| crystal | space group | system | functional | result |
|---|---|---|---|---|
| PbTa2O6 | Amm2 | - | r2SCAN | ΔEf -2.73 eV per atom |
| MgAuF7 | Imma | - | r2SCAN | cell volume per atom 14.7 Å³ per atom |
| Sc2Cl3 | C2/m | gap: HSE06, wavelength: 589, thickness: 500 | r²SCAN+rVV10 with independent particles and HSE06's gap, at long wavelengths | n(0) (IPA) 2.86; Δn(ω→0) in the IPA 0.416 |
| TiCl3 | C2/m | - | a test of r²SCAN+U+rVV10's magnetic order (no splitting calculated) | average altermagnetic spin splitting (HSE06) 0.000 eV |
| Li2BaTe2 | P-3m1 | - | PBE | cell volume per atom 31.5 Å³ per atom |
| anti-NiAs-type MoH | - | - | r2SCAN | magnetic moment per atom 0.00 μB/atom |
| Hg2Cl | R-3m | - | r²SCAN+D3 | cell volume per atom 26.2 Å³ per atom |
| LaY4N5 | C2/m | - | r2SCAN | density 6.06 g cm⁻³; cohesive energy 6.27 eV per atom |